Calculated properties

Crystal; Space group; System; Method; Remark; E_f [eV atom⁻¹]; lab value
NiAl; C2/m; -; DFT (PBEsol); -; -0.4; NiAl (Pm-3m): formation enthalpy -121 kJ/mol
alpha-SnO; P4/nmm; 2D sheet, layer count 1; r2SCAN+rVV10; doubtful: it includes the strain energy of another functional's geometry; -1.4; -
MgCdZn6O8; Cm; -; DFT-LDA; -; -1.8; -
BeZn; R-3m; -; MACE-MPA-0 (machine-learned potential); -; 0.1; -
ordered Mg₀.₇₅Cd₀.₂₅F₂; Cmmm; -; PBE+D3(BJ); doubtful: it includes the strain energy of another functional's geometry; -3.1; -
ordered HfSnS₁.₅Te₂.₅; Pm; -; r2SCAN+rVV10; doubtful: it includes the strain energy of another functional's geometry; -0.7; -
Sr2ZrTiO6; I4/m; -; DFT (PBE); -; -3.3; -
Bi₂Sb₄Se₂Te₇; Cm; -; SevenNet-0+D3(BJ) (machine-learned potential); -; -0.2; -
ordered Cd₀.₂Mg₀.₈S₀.₈Te₀.₁Se₀.₁; Pm; -; MACE-MPA-0 (machine-learned potential); -; -1.2; -
Bi₂NbVO₈; I-4m2; -; LAK; -; -2.2; -
Sn2PbGeSe4; -; sheet; PET-MAD-S 1.6 (machine-learned potential); -; -0.4; -
SrMgO4; P21/c; -; DFT (PBEsol); -; -1.9; -
ordered CdTe₀.₇₅Se₀.₂₅; P-43m; -; PBE+D3(BJ); -; -0.4; -
NbMoS₄; C2/m; -; vdW-DF-C09; -; -1.3; -
Ag₂InSn; P4/mmm; -; DFT (PBEsol); -; 0.0; -
SnGeSi22; P1; -; DFT (PBEsol); -; 0.0; -
Sn₃SSe₅; P31m; 2D sheet, layer count 1; r2SCAN+D3(BJ); -; -0.4; -
HgSiCSe; R3m; -; PET-MAD-S 1.6 (machine-learned potential); doubtful: it includes the strain energy of another functional's geometry; 0.7; -
Mn2P2As3Br3; P31m; -; vdW-DF-cx; doubtful: it includes the strain energy of another functional's geometry; -0.2; -
ordered SnS₁.₂₅Se₀.₇₅; Cm; -; DFT (PBEsol); -; -0.4; -
NaAlGe; P4/nmm; -; DFT (PBE); -; -0.2; -
Mg₄PdZn; C2/m; -; DFT (PBEsol); doubtful: it includes the strain energy of another functional's geometry; -0.3; -
AuCuSn₂; P-3m1; -; AM05; doubtful: it includes the strain energy of another functional's geometry; -0.2; -
BaSrTiSnO₆; Pmmm; -; DFT (PBEsol); -; -2.8; -
ordered MnSi₀.₅Ge₀.₅; P2₁; -; PET-OMat-S (machine-learned potential); -; -0.3; -
C1b MnPtSb; -; -; DFT (PBEsol); -; -0.3; -
WReMoS₃Se₃; -; 2D sheet; DFT (PBE); -; -0.6; -
Mg₃CuCl₈; P2/m; 2D sheet, layer count 1; DFT-LDA; doubtful: it includes the strain energy of another functional's geometry; -1.6; -
rock-salt NaBr; Fm-3m; -; AM05; -; -1.7; formation enthalpy -361 kJ/mol, or -1.87 eV/atom (cubic, 298 K)
Al₆As₅P; Cm; -; PBEsol+D3; doubtful: it includes the strain energy of another functional's geometry; -0.5; -
BiInSe3; R3m; -; DFT-LDA; doubtful: it includes the strain energy of another functional's geometry; -0.4; -
MnNiTe₂; R3m; 2D sheet, layer count 1; rev-vdW-DF2; -; 0.0; -